| formula | space group | method | static k value |
|---|---|---|---|
| PbLa2S4 | I-42d | r²SCAN+rVV10 | 43.8 |
| monoclinic AlF12LiMg2Na4 | No. 4 | DFT-r2SCAN | 7.1 |
| tetragonal Ac2O4Sr | No. 122 | DFT-r2SCAN | 30.4 |
| monoclinic BrF2In | No. 12 | r²SCAN+rVV10 | 4.9 |